Calculations on ScHfAg4 (P4/mmm) with r2SCAN meta-GGA yield a lattice constant a of 3.532 Å, a lattice constant c of 8.873 Å, a density of 9.823 g cm⁻³, a mean distance to the closest neighbouring atom of 2.895 Å and a smallest interatomic separation of 2.887 Å.

Calculations on neutral antisite Ti on the Al sublattice in Al2Mo3Ti3 (R32) (32-atom supercell, elemental reference states) with HSE06 hybrid DFT (remark: doubtful: it includes the strain energy of another functional's geometry) yield a defect formation energy of 1.03 eV.

With r2SCAN meta-GGA, we obtain for a neutral Ga vacancy in GaIn2PAs2 (P1) (36-atom supercell, elemental reference states) a defect formation energy of 4.08 eV.

With r2SCAN meta-GGA, we obtain for the (11-20) surface of Fe2Si (P-3m1) (7.8 Å film) a density of electronic states g(E) within roughly 0.2 eV on either side of the Fermi level of 0.731 states/eV per atom, a degree of spin polarisation around E_F of -33.54 % and a max. atomic spin moment m_s of 2.813 μ_B.

With DFT (PBEsol), we obtain for a sheet of TiMoReS6 a WF of 5.49 eV.

With mBEEF, we obtain for P on the O site (2-fold site) in shcherbinaite (V2O5) (dopant: P, 5%) a net μ_spin per cell of 3 μ_B and a max. atomic spin moment m_s of 0.727 μ_B.

With HSE06+BSE, we obtain for Mg2SiO4 (P-3m1) a lowest direct exciton binding energy of 0.769 eV and a refractive index at λ = 589 nm from the Bethe–Salpeter equation of 1.724. As measured, Mg2SiO4 (olivine) has a refractive index of 1.65 (at 589 nm, mean index).

Calculations on YScTa2N4O2 (Cm) with r2SCAN meta-GGA (remark: doubtful: it includes the strain energy of another functional's geometry) yield a formation enthalpy of -2.12 eV per atom.

With PET-OMAD-S (machine-learned potential), we obtain for Al2GaInP2Sb2 (Cm) a longitudinal wave velocity of the polycrystalline aggregate of 4.693 km/s, a S-wave velocity of the polycrystalline material of 2.554 km/s and a Debye temperature from elastic constants of 288.3 K.

Calculations on Mg2PdIn (P4/mmm) with MS2 yield a calculated E_g of 0.00 eV.

With r2SCAN meta-GGA, we obtain for Cd on the Ga site in Ga2YLa (P4/mmm) (1 out of 16) a lattice constant a of 3.685 Å, a lattice constant c of 7.329 Å, an average distance from the dopant site to its 13 nearest neighbors of 3.364 Å and a change in cell volume per atom of 0.925 %.

Calculations on F on the O site (next to 1 Ru) in Ru2CaBa3O9 (P6_3/mmc) (1 out of 18) with WC (remark: not the ground state) yield a net μ_spin per cell of 7 μ_B and a max. atomic spin moment m_s of 1.115 μ_B.

Calculations on the (001) surface of GaAlP2 (P2/m) (19.4 Å film) with r2SCAN meta-GGA yield a surface energy of 0.39 J m-2.

Calculations on a neutral Se vacancy (site 3 of 3) in Ge6TeSe5 (Cm) (36-atom supercell, elemental reference states) with DFT-LDA (remark: doubtful: it relaxed to a cell whose proportions differ from the given one's by over 8%) yield a defect formation energy of 2.61 eV.

Calculations on Nb3Ru (Immm) with r2SCAN+SOC yield a density of electronic states g(E) within roughly 0.2 eV on either side of the Fermi level of 0.583 states/eV per atom and a mean Fermi velocity ⟨v_F⟩ of 5.516 10⁵ m/s.

With DFT (PBEsol), we obtain for Ta on the Sc site in Zn4NiSc (Pmma) (1 out of 4) a substitutional energy of 1.65 eV.